compound, space group, system, functional, γ_surf [J/m^2]
CsRh2As2, I4/mmm, "(101) face, 7.7 Å slab", SevenNet-l3i5 (machine-learned potential), 0.53